GW (G₀W₀@r2SCAN) gives SiSn [P-3m1, #164] (ε_[11-20] = +1%, uniaxial) (remark: doubtful) a calculated band gap Eg of 0.66 eV.
PBEsol predicts that SnZnCu2O4 [P1, #1] has a volume per atom of 12.5 Å^3/atom.
TPSS gives Nb2BaAg2O7 [I4/mmm, #139] (remark: doubtful: it includes the strain energy of another functional's geometry) an enthalpy of formation of -2.00 eV atom⁻¹.
rev-vdW-DF2 gives BiSeBr [P21/m] (on the lattice of BiSeCl) a calculated band gap Eg of 0.96 eV. Measurements on unstrained BiSeBr (Pnma) find an optical gap of 1.54 eV (light polarised E perpendicular to c).
BLYP gives TaCaNO2 [Imma, #74] a harmonic mean of the directional hole effective masses of 0.281 m0.
r2SCAN gives Al7Cu2Pt5 [Cmmm, #65] a volume per atom of 14.0 Å^3/atom.
PBEsol predicts that In4HgSe3 [P2/c] has a N(E) within ~0.4 eV of EF of 0.313 states/eV per atom.
PBEsol predicts that Al4Ag3InCo2 [Amm2, #38] has an enthalpy of formation of -0.26 eV atom⁻¹.